Simulation summary

Within r²SCAN+rVV10, a surface Al atom (bonded to 6 Ru and Al, and to F of the adsorbate; 0.1 Å above the adsorbate-free surface's top heavy atom) beside reacted WF6 (split into F4W (on Al and Ru) and 2 × F (on Al and Ru)) on bare RuAl (110) substrate (coverage 1.00 per nm²) (remark: other products may be lower) is found to have a shortest Al–Ru bond length of 2.54 Å, a longest Al–Ru bond length of 2.68 Å, a length of the Al–Al bond of 2.93 Å and an aluminum–fluorine bond distance to the adsorbate of 1.96 Å.